Simulation summary

1. bare TiN(100) versus amorphous Si3N4 with 4.3 NH2 and 4.3 NH per nm², initial uptake of bis(ethylcyclopentadienyl)ruthenium after the inhibitor trimethoxy(phenyl)silane (100 Pa; a layer with a one-molecule gap in each cell wherever it stays), precursor at 10 Pa: transition-state theory on optB88-vdW//r²SCAN+rVV10 (no better than guessing on published processes) (remark: r2SCAN+rVV10 missed its lab check on sticking probabilities; first steps on ideal surfaces, not a film's selectivity; one patch of a glass that a learned potential made; the limits are for a further step that takes 1 s or no time; the slab has a lower form; this approach missed its lab check on selectivity; uptake on Si3N4 is rough; uptake on TiN(100) is rough) lower limit of log10 of the uptake rate on TiN(100) over that on Si3N4 (150 °C) 18.6, lower limit of log10 of the uptake rate on TiN(100) over that on Si3N4 (250 °C) 11.6, lower limit of log10 of the uptake rate on TiN(100) over that on Si3N4 (350 °C) 9.8, upper limit of log10 of the uptake rate on TiN(100) over that on Si3N4 (150 °C) 20.4, upper limit of log10 of the uptake rate on TiN(100) over that on Si3N4 (250 °C) 13.9, upper limit of log10 of the uptake rate on TiN(100) over that on Si3N4 (350 °C) 11.8